{"compound": "AlCu2Ti", "space_group": "P6_3/mmc", "system": "+0.75% isotropic strain within the (0001) plane", "method": "DFT (PBEsol)", "density of states within about 0.2 eV of the Fermi level [states/eV per atom]": 0.431, "energy relative to the unstrained cell [meV/atom]": 1.278, "mean in-plane stress, positive in tension [GPa]": 2.345}
{"compound": "SrAlO3", "space_group": "Pm-3m", "system": "on the lattice of SrFeO3", "method": "HSE06 hybrid DFT", "density of states within about 0.2 eV of the Fermi level [states/eV per atom]": 0.451}
{"compound": "Ge2Si2C", "space_group": "Imm2", "system": "at 8 GPa", "method": "r2SCAN+rVV10", "density of states within about 0.2 eV of the Fermi level [states/eV per atom]": 0.074}
{"compound": "HfZrSe2Te2", "space_group": "Cm", "method": "r2SCAN-L", "density of states within about 0.2 eV of the Fermi level [states/eV per atom]": 0.113}
{"compound": "ScRh4Al3", "space_group": "Pmmm", "method": "WC", "density of states within about 0.2 eV of the Fermi level [states/eV per atom]": 0.283}
{"compound": "Pt4Fe3Si", "space_group": "I4/mmm", "method": "DFT-LDA", "density of states within about 0.2 eV of the Fermi level [states/eV per atom]": 0.830, "spin polarisation near the Fermi level [%]": -51.36, "largest spin moment on one atom [μB]": 2.877}
{"compound": "Ag4Pd2Ti", "space_group": "C2/m", "system": "uniaxially strained by +1% along [010]", "method": "r2SCAN meta-GGA", "density of states within about 0.2 eV of the Fermi level [states/eV per atom]": 0.452}
{"compound": "Ag2Mn3Ir", "space_group": "Pm", "system": "-1% isotropic strain within the (001) plane", "method": "HSE06 hybrid DFT", "density of states within about 0.2 eV of the Fermi level [states/eV per atom]": 0.386, "spin polarisation near the Fermi level [%]": -16.14, "largest spin moment on one atom [μB]": 4.516}